First-principles data

r2SCAN predicts that the As-N pair (As$_{Ge}$–N$_{Ge}$) in diamond-cubic germanium (No. 227) (at the measured lattice, charge 0) (remark: such values missed their lab check; one k-point can split like atoms by about 0.3 eV) has an initial-state Ge 2p core-level shift (CLS) in binding energy vs. pristine bulk, mean over 3 atoms 2.6 Å from the defect centre of 0.45 eV, an initial-state Ge 2p core-level shift (CLS) in binding energy vs. pristine bulk, mean over 3 atoms 3.4 Å from the defect centre of 0.09 eV, an initial-state Ge 2p core-level shift (CLS) in binding energy vs. pristine bulk, mean over 5 atoms 3.9 Å from the defect centre of 0.12 eV and an initial-state Ge 2p core-level shift (CLS) in binding energy vs. pristine bulk, mean over 3 atoms 4.7 Å from the defect centre of -0.13 eV.